MVS run on MgInAlO4 (Cm), Cd substituting for Al (4-fold site), 1 in 4 finished: cell spin magnetic moment = 0.939 Bohr magnetons, maximum local spin moment = 0.140 Bohr magnetons
DFT-r2SCAN run on YCuF6 (R-3), neutral O interstitial, 32-atom cell (remark: doubtful) finished: cell spin magnetic moment = 8 Bohr magnetons
DFT-r2SCAN run on trigonal Ga4In2AsSb5 (P3m1, no. 156), tin substituting for antimony (site 3 of 5), 1-in-15 replacement (remark: doubtful: the moment doesn't fit the electron count, so bands are partly filled on this k-mesh) finished: cell spin magnetic moment = 0.556 Bohr magnetons, maximum local spin moment = 0.065 Bohr magnetons
WC run on Ca3SiO5 (P63mc), Cl substituting for O (site 3 of 3), 1 in 20 finished: cell spin magnetic moment = 1 Bohr magnetons, maximum local spin moment = 0.409 Bohr magnetons
TASK run on trigonal ordered Mg0.5Cd0.25Zn0.25Se (P3m1, no. 156), antimony substituting for cadmium, 1-in-4 replacement finished: cell spin magnetic moment = 1.011 Bohr magnetons, maximum local spin moment = 0.351 Bohr magnetons
PBEsol+D3(BJ) run on trigonal Hg2BeTe3 (P3m1, no. 156), neutral mercury-site vacancy (site 1 of 4), 36-atom supercell (remark: doubtful) finished: cell spin magnetic moment = 0.000 Bohr magnetons
DFT (LDA) run on Cu2CdSnTe4 (I-42m), Cr substituting for Cu, 1 in 8 (remark: doubtful: the run may have ended in a false, metastable or unconverged electronic or spin state) finished: cell spin magnetic moment = 0.000 Bohr magnetons, maximum local spin moment = 0.000 Bohr magnetons
LDA+U run on 2H-tin disulfide (P-3m1, no. 164), copper substituting for tin, 1-in-9 replacement finished: cell spin magnetic moment = 0.924 Bohr magnetons, maximum local spin moment = 0.204 Bohr magnetons
DFT-PBEsol run on rhombohedral zinc metasilicate (ZnSiO3) (R3m, no. 160), gallium substituting for zinc, 1-in-7 replacement finished: cell spin magnetic moment = 1 Bohr magnetons, maximum local spin moment = 0.048 Bohr magnetons
DFT-r2SCAN run on orthorhombic ordered In0.375Ga0.25Al0.375As (P222, no. 16), cadmium substituting for indium (site 2 of 3), 1-in-6 replacement (remark: doubtful) finished: cell spin magnetic moment = 0.289 Bohr magnetons, maximum local spin moment = 0.039 Bohr magnetons
DFT-r2SCAN run on trigonal CrW2S4Se2 (P3m1, no. 156), neutral sulfur-site vacancy (site 3 of 4), 36-atom supercell (remark: doubtful: the cells may be in different spin or electronic states, so their differences needn't come from the stated change) finished: cell spin magnetic moment = 8 Bohr magnetons, maximum local spin moment = 2.357 Bohr magnetons
DFT-PBEsol run on monoclinic BaSiP2O8 (C2/m, no. 12), tin substituting for phosphorus, 1-in-8 replacement (remark: doubtful: the cell isn't fully relaxed) finished: cell spin magnetic moment = 0.997 Bohr magnetons, maximum local spin moment = 0.231 Bohr magnetons
DFT-r2SCAN run on monoclinic La2Be2O5 (C2/c, no. 15), bromine substituting for oxygen (site 3 of 4), 1-in-20 replacement finished: cell spin magnetic moment = 1 Bohr magnetons, maximum local spin moment = 0.175 Bohr magnetons
rSCAN run on ordered inverse spinel magnesium orthotitanate, bismuth substituting for magnesium (6-fold site), 1-in-8 replacement finished: cell spin magnetic moment = 1 Bohr magnetons, maximum local spin moment = 0.726 Bohr magnetons
DFT-PBEsol run on Cs2KRhCl6 (Fm-3m), Ba substituting for K, 1 in 4 finished: cell spin magnetic moment = 1 Bohr magnetons, maximum local spin moment = 0.208 Bohr magnetons
DFT-r2SCAN run on orthorhombic VNbO5 (Pnma, no. 62), indium substituting for vanadium, 1-in-4 replacement (remark: doubtful: the moment doesn't fit the electron count, so bands are partly filled on this k-mesh) finished: cell spin magnetic moment = 1.5 Bohr magnetons, maximum local spin moment = 0.564 Bohr magnetons
PBEsol+SOC run on rhombohedral TaLaBa2O6 (R-3, no. 148), manganese substituting for tantalum, 1-in-4 replacement finished: cell spin magnetic moment = 2.042 Bohr magnetons, maximum local spin moment = 2.089 Bohr magnetons, largest orbital moment magnitude on any atom = 0.087 Bohr magnetons
DFT-r2SCAN run on triclinic ordered Y2Hf0.5Zr0.5O5 (P-1, no. 2), fluorine substituting for oxygen (site 4 of 5), 1-in-20 replacement finished: cell spin magnetic moment = 1 Bohr magnetons, maximum local spin moment = 0.185 Bohr magnetons
DFT-PBEsol run on monoclinic ordered Mg0.125Zn0.875S0.625Se0.375 (Cm, no. 8), neutral zinc-site vacancy (site 1 of 7), 32-atom supercell (remark: doubtful) finished: cell spin magnetic moment = 0.389 Bohr magnetons, maximum local spin moment = 0.071 Bohr magnetons
r²SCAN+D3(BJ)-ATM run on monoclinic ordered Sc0.875Ga0.125N (C2/m, no. 12), neutral scandium-site vacancy (site 2 of 4), 32-atom supercell (remark: doubtful: the moment doesn't fit the electron count, so bands are partly filled on this k-mesh) finished: cell spin magnetic moment = 1.611 Bohr magnetons, maximum local spin moment = 0.328 Bohr magnetons
DFT-PBEsol run on lithium niobate-type magnesium titanate, iridium substituting for titanium, doped with 7.14% iridium finished: cell spin magnetic moment = 1 Bohr magnetons, maximum local spin moment = 0.482 Bohr magnetons
r²SCAN+D4 run on trigonal ordered In0.625Ga0.375Se (P3m1, no. 156), zinc substituting for indium (site 5 of 5), 1-in-15 replacement (remark: doubtful) finished: cell spin magnetic moment = 0.125 Bohr magnetons, maximum local spin moment = 0.015 Bohr magnetons
LAK run on spinel cadmium indate, magnesium substituting for indium, doped with 25% magnesium finished: cell spin magnetic moment = 1 Bohr magnetons, maximum local spin moment = 0.130 Bohr magnetons
r²SCAN-L run on rock-salt lead(II) sulfide, iridium substituting for lead, 1-in-16 replacement (remark: doubtful) finished: cell spin magnetic moment = 0.998 Bohr magnetons
DFT (LDA) run on Zn7S3Se4 (R3m), Bi substituting for Se (site 2 of 4), 1 in 12 (remark: doubtful: the moment doesn't fit the electron count, so bands are partly filled on this k-mesh) finished: cell spin magnetic moment = 0.554 Bohr magnetons, maximum local spin moment = 0.103 Bohr magnetons
DFT-r2SCAN run on orthorhombic SrH4N2 (Fddd, no. 70), lutetium substituting for strontium, 1-in-4 replacement (remark: doubtful) finished: cell spin magnetic moment = 0.310 Bohr magnetons, maximum local spin moment = 0.010 Bohr magnetons
DFT-r2SCAN run on trigonal ordered In0.5Ga0.5As0.25Sb0.75 (P3m1, no. 156), selenium substituting for arsenic, 1-in-4 replacement (remark: doubtful) finished: cell spin magnetic moment = 0.448 Bohr magnetons, maximum local spin moment = 0.042 Bohr magnetons
r²SCAN+rVV10 run on cubic MnFrF3 (Pm-3m, no. 221), copper substituting for manganese, 1-in-6 replacement finished: cell spin magnetic moment = 4 Bohr magnetons, maximum local spin moment = 4.450 Bohr magnetons
PBEsol+SOC run on high-pressure δ-vanadium(V) oxide, carbon substituting for oxygen (site 1 of 3), doped with 10% carbon finished: cell spin magnetic moment = 1.925 Bohr magnetons, maximum local spin moment = 0.583 Bohr magnetons, largest orbital moment magnitude on any atom = 0.002 Bohr magnetons
SCAN+rVV10 run on NiAs-type MgTe (P63/mmc), Y substituting for Mg, 1 in 18 (remark: doubtful) finished: cell spin magnetic moment = 0.500 Bohr magnetons, maximum local spin moment = 0.176 Bohr magnetons
DFT-HSE06 run on NaLi2LaBi2 (C2/m), neutral Bi vacancy, 24-atom cell (remark: doubtful) finished: cell spin magnetic moment = 0.250 Bohr magnetons, maximum local spin moment = 0.022 Bohr magnetons
TASK run on triclinic bismuth tantalate, niobium substituting for bismuth (site 1 of 2), 1-in-4 replacement finished: cell spin magnetic moment = 2 Bohr magnetons